PET-MAD-S 1.6 (machine-learned potential) run on Y3Sc2GaN6 in Cm finished: lowest zone-centre optic mode frequency (negative when imaginary) = 72.09 cm⁻¹
MACE-MPA-0 (machine-learned potential) run on CN2NbW2 in Pm, No. 6 finished: bulk elastic modulus = 294 GPa
PBE run on Li2O6OsPt in R-3, No. 148, -3% biaxial strain in the (0001) plane finished: near-Fermi-level density of states (DOS, window half-width ≈ 0.2 eV) = 0.409 states/eV per atom, average in-plane stress (tensile positive) = -6.870 GPa
r2SCAN+D3(BJ) run on B2NP in P-6m2, at 1 GPa finished: directionally averaged hole effective mass (harmonic mean) = 0.114 m_0
WC run on GaKO4Sn in P63, No. 173 (remark: doubtful: it includes the strain energy of another functional's geometry) finished: ΔH_f = -1.7 eV per atom
PBEsol run on TiSn2S6, sheet, +2.25% biaxial strain in its plane finished: directionally averaged hole effective mass (harmonic mean) = 0.349 m_0
r²SCAN run on C3HfMoTa in P-3m1, No. 164, at 10 GPa finished: V/N = 11 Å³/atom
PBE run on B2Cr5P in I4/mcm, No. 140 finished: largest local magnetic moment (spin contribution) = 0.000 μB